Calculated properties

formula, space group, system, functional, result
ZrTaC2, Pmmn, "(010) face, 4.6 Å thick layer", mBEEF, density of states within about 0.2 eV of the Fermi level 0.372 states/eV per atom
Mg3Pt2PdGa3, P-62m, "(10-10) surface, 18.1 Å film", HSE06, calculated band gap 0.00 eV